Calculated properties

Within PBE, Zr3Zn2 (P42/mnm) is found to have a magnetic moment of 0.00 Bohr magnetons per atom.

Within r2SCAN+rVV10, tetragonal Cs2GdAlTe4 (I-42m) (remark: the magnetic order is undecided) is found to have a magnetic moment of 0.88 Bohr magnetons per atom.

tetragonal Ba2HgWO6 (I4/m) was studied in HSE06, where its magnetic moment equals 0.00 Bohr magnetons per atom.

Within r2SCAN, tetragonal CuFeBr4 (P-42c) is found to have a magnetic moment of 0.00 Bohr magnetons per atom.

orthorhombic ZnTa2O6 (Pbcn) was studied in r2SCAN, where its magnetic moment equals 0.00 Bohr magnetons per atom.

hexagonal CaIr2In9 (P6/mmm) was studied in r2SCAN, where its magnetic moment equals 0.00 Bohr magnetons per atom.

Within r2SCAN, orthorhombic RuOF3 (Immm) is found to have a magnetic moment of 0.00 Bohr magnetons per atom.

trigonal ScZr2ReCu2 (P-3m1) was studied in r2SCAN, where its magnetic moment equals 0.00 Bohr magnetons per atom.

orthorhombic CaOsO3 (Pnma) was studied in r2SCAN (remark: the magnetic order is undecided), where its magnetic moment equals 0.00 Bohr magnetons per atom.

Pd3Bi (Pmmn) was studied in r2SCAN, where its magnetic moment equals 0.00 Bohr magnetons per atom.

He2NiMoF6 (Fm-3m) was studied in r2SCAN, where its magnetic moment equals 0.40 Bohr magnetons per atom.

orthorhombic AcNbO4 (Cmc2_1) was studied in PBE0, where its magnetic moment equals 0.00 Bohr magnetons per atom.

orthorhombic LiFeO2 (Pnnm) was studied in r2SCAN+U, where its magnetic moment equals 0.00 Bohr magnetons per atom.

triclinic BaGa2GeSe6 (P1) was studied in HSEsol, where its magnetic moment equals 0.00 Bohr magnetons per atom.

Within HSEsol, tetragonal Hg2SnSe4 (I-4) is found to have a magnetic moment of 0.00 Bohr magnetons per atom.

Within r2SCAN, fcc K is found to have a magnetic moment of 0.00 Bohr magnetons per atom.